Computed values

Formula	Symmetry	Method	Result
monoclinic C₈H₁₁N₉O₅	P2₁/m, No. 11	r2SCAN+rVV10	per-atom electron population of the occupied C(2p) states 2.4; normalized first moment of the occupied C 2p projected density of states about the VBM -5.08 eV; per-atom electron population of the occupied H(1s) states 0.6; normalized first moment of the occupied H 1s projected density of states about the VBM -5.17 eV; per-atom electron population of the occupied O(2p) states 4.6; normalized first moment of the occupied O 2p projected density of states about the VBM -3.08 eV
RbTlSbF5	Cmcm	DFT-r2SCAN	per-atom electron population of the occupied Rb(4p) states 6.0; normalized first moment of the occupied Rb 4p projected density of states about the VBM -8.92 eV; per-atom electron population of the occupied Tl(6s) states 1.9; normalized first moment of the occupied Tl 6s projected density of states about the VBM -2.51 eV; per-atom electron population of the occupied Tl(6p) states 0.4; normalized first moment of the occupied Tl 6p projected density of states about the VBM -3.32 eV
tetragonal Cu₈Ge	I4/mmm, No. 139	DFT-r2SCAN	per-atom electron population of the occupied Cu(3d) states 9.8; occupied Cu 3d band centre relative to E_F -3.20 eV; per-atom electron population of the occupied Ge(4s) states 1.6; occupied Ge 4s band centre relative to E_F -9.14 eV; per-atom electron population of the occupied Ge(4p) states 3.4; occupied Ge 4p band centre relative to E_F -4.47 eV
La2CuRhO6	P21/m	r2SCAN+U	per-atom electron population of the occupied La(5d) states 1.1; occupied La 5d band centre relative to E_F -3.48 eV; per-atom electron population of the occupied La(4f) states 0.2; occupied La 4f band centre relative to E_F -2.45 eV; per-atom electron population of the occupied Cu(3d) states 9.2; occupied Cu 3d band centre relative to E_F -3.65 eV